DFT results

Compound  Method  Remark  Result
Cu (100) contact to single-layer α-In2Se3 (tetrahedral In down)  r²SCAN+rVV10 with HSE06 band edges  this method failed a lab check: a barrier's change between two contacts, against spectra  electron barrier 0.252 eV; hole barrier 1.29 eV
rhombohedral ZnSnF6 (01-12)/rhombohedral AgScO2 (0001) junction  r²SCAN+rVV10 with HSE06 band edges  -  valence offset (film less substrate) -5.71 eV; conduction offset (film less substrate) -2.90 eV
hexagonal BN (0001)/tetragonal AlInAs2 (100) [zincblende (110)] junction  r²SCAN+rVV10 with HSE06 band edges  -  valence offset (film less substrate) -1.33 eV; conduction offset (film less substrate) 2.78 eV
rhombohedral B6P (0001)/cuprite Cu2O (111) junction  r²SCAN+rVV10 with HSE06 band edges  -  valence offset (film less substrate) -0.599 eV; conduction offset (film less substrate) 0.652 eV